{"compound": "bromine trifluoride", "space_group": "Cmc2_1", "system": "+2% uniaxial strain along [001]", "method": "DFT-r2SCAN", "electron effective mass m* [m_e]": 1.56}
{"compound": "antimony pentoxide", "space_group": "P2_1/c", "system": "+0.8% biaxial strain in the (100) plane", "method": "DFT-PBEsol", "remark": "doubtful: this method may have relaxed the cell to another structure than the given one", "electron effective mass m* [m_e]": 0.19}
{"compound": "Mg3SSeTe", "space_group": "P3m1", "system": "-1% uniaxial strain along [11-20]", "method": "r²SCAN+rVV10", "electron effective mass m* [m_e]": 0.23}
{"compound": "cadmium dolomite (MgCdC2O6)", "system": "+5.4% shear strain between [1-100] and [0001]", "method": "WC", "electron effective mass m* [m_e]": 0.91}
{"compound": "Al2CS", "space_group": "R3m", "system": "-3.6% biaxial strain in the (0001) plane", "method": "r²SCAN+D3(BJ)", "electron effective mass m* [m_e]": 0.32}
{"compound": "NaCuH2S2", "space_group": "Pccm", "method": "DFT-PBE", "electron effective mass m* [m_e]": 0.34}
{"compound": "BaCaSn2O6", "space_group": "P4/mmm", "method": "DFT-r2SCAN", "electron effective mass m* [m_e]": 0.22}
{"compound": "InGa2AlO6", "space_group": "R3", "system": "+3% uniaxial strain along [0001], other dimensions held", "method": "DFT-r2SCAN", "electron effective mass m* [m_e]": 0.26}